orthorhombic YCuSnTe3 in No. 62 by r2SCAN+rVV10 → occupation n_4d per Y atom 2.0, occupation n_3d per Cu atom 9.8, centroid of the occupied Cu 3d PDOS (E_VBM = 0) -2.28 eV, occupation n_5s per Sn atom 1.9, centroid of the occupied Sn 5s PDOS (E_VBM = 0) -6.26 eV, occupation n_5p per Sn atom 1.7